Calculations on TlCu<sub>2</sub>O<sub>4</sub> (C2/c) with DFT-r2SCAN yield a volume of 11 Å³ per atom.